DFT results

| Formula | System | Method | Remark | Defect formation energy with EF halfway between the VBM and CBM [eV] |
|---|---|---|---|---|
| ABW-type RbAlSiO4 | barium-on-rubidium substitution, optimal growth conditions for forming the defect | r²SCAN with HSE06 band edges | further charges may be stable | -1.02 |